Calculated properties

| Compound | Space group | System | Functional | Remark | Result |
|---|---|---|---|---|---|
| BaZn3Sn4O12 | Im-3 | Ba vacancy | r²SCAN with HSE06 band edges | further charges may be stable | unpaired electrons (charge +2) 0.00; unpaired electrons (charge -1) 1; unpaired electrons (charge -2) 0.00 |
| brannerite-type V2ZnO6 | C2/m | antisite vanadium on the Zn sublattice | r²SCAN with HSE06 band edges | - | zero phonon line (hole capture at charge +1) 1.97 eV; relaxation energy (hole capture at charge +1) 0.45 eV; mean phonon energy (hole capture at charge +1) 101 meV; lower bound on the Huang Rhys factor (hole capture at charge +1) 4.5; classical barrier to nonradiative capture (hole capture at charge +1) 1.28 eV; emission peak if radiative (hole capture at charge +1) 1.52 eV |
| MgCaBaAsP | Cmc21 | C incorporated on the P sublattice, in the growth that favours it most | r²SCAN+rVV10 with HSE06 band edges | - | formation energy with Fermi level at valence band top (charge 0) 2.26 eV; formation energy with Fermi level at valence band top (charge -1) 2.90 eV |
| Rh2NdSi2 (101) | I4/mmm | terminated by a half-occupied layer of Nd over Rh | DFT (r2SCAN) | - | outer atoms move out from slab middle (Nd) -0.18 Å |